- gas-phase ion-pair formation e⁻ + Sn(CH2tBu)Cl3 → Sn(CH2tBu)Cl2⁺ + Cl⁻ + e⁻: PBE0-D3(BJ)//ωB97X-D3(BJ) (remark: not checked against measurements) thermochemical threshold energy at 0 K 7.51 eV